According to PBE, Dy2CoC4 (space group No. 72) (remark: 4f levels left out) has a computed lowest unoccupied minus highest occupied band energy on the Brillouin-zone sampling grid (can exceed the band gap, 0 if smaller than 0.1 eV) of 0.00 eV.